DFT results

Formula & System & Theory & Remark & Hf 4f7/2 BE (vs. E$_{vac}$, one-point calibration to experiment) [eV] \\
\hline
am-HfO$_2$ with a surface F concentration of 6.7 at./nm² & surface Hf atom (bonded to 5 F and O; 1.8 Å below the surface's top heavy atom) & HSE06 ΔSCF on r²SCAN+rVV10 geometries & its lab check passed, but had no case like this; one small patch, and a learned potential made the glass; the surface is metastable, as it has a lower form; its calibration, in a metal, may not carry over; less sure for a transition metal in a compound & 23.53 \\